| Formula | Symmetry | System | Functional | Theoretical band gap [eV] | lab value |
|---|---|---|---|---|---|
| Nb4SiC2P | P-6m2, No. 187 | - | DFT (LDA) | 0.00 | - |
| AlBNP | P3m1 | +1.5% biaxial strain in the (0001) plane | GLLB-SC | 2.18 | - |
| CaS2 | Immm | - | N12 | 0.31 | - |
| Rb2SrIn | P4/mmm, No. 123 | - | HISS+SOC | 0.00 | - |
| Li2Tl2STe3 | C2, No. 5 | +1% equibiaxial strain in (001), other strain components zero | DFT-PBEsol | 0.59 | - |
| Sc3InN4 | Pm-3m, No. 221 | under an applied pressure of 6 GPa | DFT (LDA) | 0.31 | - |
| MgYAuGa | F-43m, No. 216 | +2% [110] uniaxial strain | DFT-HSE06 | 0.00 | - |
| Cu7Te | Fm-3m, No. 225 | at the lattice parameters of Pd7Te | DFT (LDA) | 0.00 | - |
| W2NiAl3 | R-3m, No. 166 | uniaxially strained by -4.5% along [0001], zero transverse strain | DFT-HSE06 | 0.00 | - |
| Nb2Pt | I4/mcm, No. 140 | at the lattice parameters of Nb2Co | DFT-HSE06 | 0.00 | unstrained Nb2Pt (P42/mnm): band gap 0 eV (a metal, no gap) |
| VC2 | P6/mmm, No. 191 | at the lattice parameters of VB2 | r2SCAN+SOC | 0.00 | - |
| TiPS | Immm, No. 71 | - | DFT-HSE06 | 0.00 | - |